Simulation summary

tantalum(III) nitride [Fm-3m, no. 225], free-standing (100) slab, 1.1 nm thick,, 5 atomic layers thick, [001] transport direction, T = 300 K / PBEsol on rescaled r2SCAN geometries (remark: not checked against measurements) / ballistic conductance per width G/W at -0.2 eV relative to the Fermi level 12.9 G₀/nm / ballistic conductance per width G/W at -0.1 eV relative to the Fermi level 12.8 G₀/nm / ballistic conductance per width G/W at +0.1 eV relative to the Fermi level 14.9 G₀/nm / ballistic conductance per width G/W at +0.2 eV relative to the Fermi level 14.7 G₀/nm